Simulation summary

* Ti4AgAl5 [P4/mmm], +2.4% uniaxial strain along [001]: PBEsol density of states within about 0.2 eV of the Fermi level 0.742 states/eV per atom, energy relative to the unstrained cell 2.302 meV/atom, uniaxial stress, positive in tension 2.043 GPa
* Pb2GeSiP4 [I-4]: SevenNet-l3i5 (machine-learned potential) (remark: doubtful: it relaxed to a cell whose proportions differ from the given one's by over 8%) volume 24.5 Å³ per atom
* MnPtSe4 [C2/m]: LAK magnetic moment 0.51 μB per atom
* Li2CN2 [I4/mmm], +1% biaxial strain parallel to (001): HSE06@PBE computed band gap 4.80 eV